{"compound": "the reaction Ru(Me-amd)(CO)2* → Ru(Me-amd)(CO)* + CO* on Ru(0001)", "system": "Me-amd: N,N'-dimethylacetamidinate", "method": "rev-vdW-DF2", "transition-state Ru–O bond length for the bond being broken [Å]": 2.88, "ν_imag of the transition state (magnitude, slab frozen) [cm^-1]": 82, "net Bader charge of the adsorbate at the transition state [e]": -0.65, "E_ZPE(TS) − E_ZPE(IS) [eV]": 0.00}